DFT results

tetragonal Eu$_2$Zn$_7$Al (space group P-4m2, No. 115), uniaxial ε_[110] = +2%, ε$_⊥$ = 0; DFT-PBEsol; spin polarisation near the Fermi level 55.87 %; largest spin moment on one atom 6.739 μB; energy relative to the unstrained cell 2.278 meV/atom; uniaxial stress, positive in tension 1.891 GPa
trigonal K$_2$MgCoH$_6$ (space group P-3m1, No. 164); vdW-DF3-opt1; density of states within about 0.2 eV of the Fermi level 0.295 states/eV per atom
gray As, uniaxial ε_[1-100] = +2%, ε$_⊥$ = 0; PET-OMAD-S+D3(BJ) (machine-learned potential) (remark: doubtful: it relaxed to a cell whose proportions differ from the given one's by over 8%); energy relative to the unstrained cell 3.368 meV/atom; uniaxial stress, positive in tension 2.641 GPa
tetragonal TaW$_7$ (space group P4/mmm, No. 123); TPSS; calculated band gap 0.00 eV
tetragonal CuGaSnSe$_4$ (space group I-4, No. 82); DFT-HSE06; calculated smallest direct gap 1.583 eV
trigonal SrTlO$_6$I (space group P312, No. 149); HSE06+BSE; binding energy of the lowest direct exciton 0.726 eV; refractive index at 589 nm with excitons 2.011
monoclinic C$_4$H$_9$NO$_4$Se (space group Pc, No. 7); r²SCAN+D3(BJ); calculated smallest direct gap 4.328 eV
trigonal CuZnGaO$_3$ (space group P3m1, No. 156), constrained to the CuZnAlO$_3$ lattice; optB88-vdW; density of states within about 0.2 eV of the Fermi level 0.668 states/eV per atom
orthorhombic Cd$_3$HgSeS$_3$ (space group Imm2, No. 44); HSE03; calculated band gap 1.17 eV
monoclinic VSeS (space group Pm, No. 6), ferromagnetic order; HSE06+D3(BJ); net magnetic moment 0.36 μB per atom
hexagonal IrNi$_5$ (space group P-62m, No. 189), under biaxial strain of +1.5% in the (0001) plane, other dimensions fixed; rMS-RPBEl; net magnetic moment 0.72 μB per atom
monoclinic Ge$_2$H$_{12}$B$_2$N$_2$ (space group P2$_1$/c, No. 14); DFT-HSE06 (remark: doubtful: it includes the strain energy of another functional's geometry); formation energy -0.14 eV per atom
tetragonal Hf$_2$ZnAl (space group P4/mmm, No. 123); DFT (LDA); formation energy -0.30 eV per atom
Ca2IrO6Zn (space group No. 12); DFT-PBEsol; density of states within about 0.2 eV of the Fermi level 0.352 states/eV per atom; spin polarisation near the Fermi level -15.48 %; largest spin moment on one atom 1.367 μB
trigonal PtAg$_2$CuAl$_4$ (space group P3m1, No. 156); DFT-PBEsol; formation energy -0.34 eV per atom
orthorhombic Mn$_3$NiAl$_4$ (space group Pmmm, No. 47); DFT-PBEsol; net magnetic moment 0.59 μB per atom
trigonal Hg$_2$Be$_2$SeTe$_3$ (space group P3m1, No. 156); PBE0; calculated smallest direct gap 1.173 eV
monoclinic CoPtNi$_2$Si$_4$ (space group Pm, No. 6), uniaxially strained by -1% along [100]; DFT-r2SCAN; density of states within about 0.2 eV of the Fermi level 0.259 states/eV per atom; uniaxial stress, positive in tension -2.453 GPa
Pb5ZnSe6 (space group C2/m), +1% uniaxial strain along [001]; DFT (LDA); calculated smallest direct gap 0.576 eV
hexagonal PtBi (space group P6$_3$/mmc, No. 194), constrained to the PtSb lattice; PET-OMat-S (machine-learned potential); bulk modulus 163 GPa
ZrTaNb (space group P3m1); DFT-PBEsol (remark: doubtful: two programs disagree under PBEsol); refractive index at 589 nm 2.214
orthorhombic MnFe$_2$SiGe (space group Pmm2, No. 25); HSEsol; density of states within about 0.4 eV of the Fermi level 0.359 states/eV per atom; spin polarisation near the Fermi level -28.37 %; largest spin moment on one atom 3.855 μB
orthorhombic MnRhNiIn (space group Pmmm, No. 47); DFT (LDA); density of states within about 0.2 eV of the Fermi level 0.429 states/eV per atom; mean Fermi velocity 4.304 10⁵ m/s; spin polarisation near the Fermi level -9.11 %; shear modulus (Hill average) 73.27 GPa; Young's modulus (Hill average) 194.3 GPa; largest spin moment on one atom 3.603 μB
Hf5Zn3 (space group P4/mmm), -1% biaxial strain in the (001) plane; DFT-r2SCAN (remark: doubtful); energy relative to the unstrained cell 1.667 meV/atom
hexagonal CdZr$_3$C$_2$ (space group P6$_3$/mmc, No. 194); DFT-HSE06; density of states within about 0.4 eV of the Fermi level 0.327 states/eV per atom
monoclinic Cs$_4$HClBr$_2$ (space group P2/m, No. 10); DFT (LDA); calculated band gap 2.96 eV
monoclinic Sr$_2$GeO$_2$Se$_2$ (space group C2/m, No. 12); DFT-HSE06; calculated band gap 2.55 eV
rhombohedral Ag$_2$TaNbO$_6$ (space group R3, No. 146); DFT-PBEsol; formation energy -1.95 eV per atom
tetragonal CrFe$_5$Al$_2$ (space group I4/mmm, No. 139), uniaxially strained by -1.2% along [001]; DFT (LDA); volume 10.6 Å³ per atom
tetragonal BaCu$_2$Ga$_2$ (space group P4/nmm, No. 129); DFT-PBEsol (remark: without LO-TO splitting); highest zone-center phonon frequency 199 cm⁻¹
monoclinic HfZrS$_3$ (space group C2/m, No. 12), uniaxially strained by +1.6% along [100]; MS1; density of states within about 0.2 eV of the Fermi level 0.446 states/eV per atom
cubic PoSe$_3$ (space group Im-3m, No. 229); DFT-r2SCAN; density of states within about 0.2 eV of the Fermi level 0.562 states/eV per atom; mean Fermi velocity 13.08 10⁵ m/s